Simulation summary

An O atom (bonded to 1 In, 1 Ga and 2 Zn; 3.71 Å from the defect) at interstitial H (charge -1; as H on metal; nearest metals Zn at 1.7 Å, In at 2.0 Å, Ga at 2.4 Å, Zn at 3.0 Å and Ga at 3.1 Å) in InGaZnO4 (amorphous, quench rate = 3 K/ps) was studied in r2SCAN (remark: such values missed their lab check; a learned potential made the glass; usually not the lowest form at this charge), where its C_Q(¹⁷O) equals -4.01 MHz and its asymmetry parameter of the nuclear quadrupole interaction equals 0.84.